Computed values

compound	symmetry	theory	result
Ta6RhIr5	Immm	r²SCAN	dip position in the reflection spectrum 730 nm; reflectivity at the dip wavelength 36 %
YIrB4	Cmmm	r²SCAN	number of electrons in occupied 4d states per Y atom 2.0; occupied Y 4d band center relative to the Fermi level -4.66 eV; number of electrons in occupied 5d states per Ir atom 7.6; occupied Ir 5d band center relative to the Fermi level -4.33 eV; number of electrons in occupied 2p states per B atom 2.5; occupied B 2p band center relative to the Fermi level -5.25 eV
tetragonal Ag2AuSnTe4	I-42m	r2SCAN+rVV10	color coordinate L* 54; a* 5; CIELAB yellow-blue coordinate b* -10; CIELAB chroma 11
monoclinic KLa2NbO6	C2/m	r²SCAN	elastic stiffness constant C46 -3.4 GPa
CdThTeO6	P-31c	r²SCAN	energy above the ground-state hull 27 meV/atom; E_coh 5.09 eV per atom; mass density 7.43 g/cc; formation enthalpy with spin-orbit coupling -2.156 eV per atom
monoclinic Sr2Pd2Sn	C2/c	r²SCAN	formation energy from the elements -0.8 eV per atom
trigonal HfTiC	P3m1	r²SCAN	g(EF) 0.58 per eV per atom
monoclinic Zr3In7	C2/m	r²SCAN	C_abs/V of a small sphere in water (400–700 nm) 12 μm²/μm³; C_abs/V of a small sphere in water (700–1350 nm) 4.3 μm²/μm³